Calculated properties

formula & method & remark & E_f (vs. CH₄(g), H₂(g)) [eV] \\
\hline
CHCCHCCH* on Al/Co-terminated CoAl(110) & optB88-vdW//rev-vdW-DF2 & the same calculation in rev-vdW-DF2 missed its lab check & 5.45 \\